Calculated properties

Au1 F5 In1 (P4/n, tetragonal) by r2SCAN+D3(BJ)-ATM+SOC (remark: doubtful: differences from other cells or methods may come from unequal k-meshes, smearings or other settings) -> density of states within about 0.4 eV of the Fermi level 0.219 states/eV per atom
HfZrS6 (Pm) by r2SCAN+D3(BJ) -> volume 20.5 Å³/atom
Cs2PdO2 (Immm), on the lattice of Rb2PdO2 by PBEsol -> transverse speed of sound in a polycrystal 2.265 km/s, elastic Debye temperature 290.9 K
Rh5Ni (Cmmm) by r2SCAN -> density 11.97 g/cm³, mean distance to the nearest neighbour 2.638 Å, lattice constant a 3.763 Å, lattice constant b 11.28 Å, lattice constant c 3.747 Å, mean distance from the Ni site to its 12 nearest neighbours 2.651 Å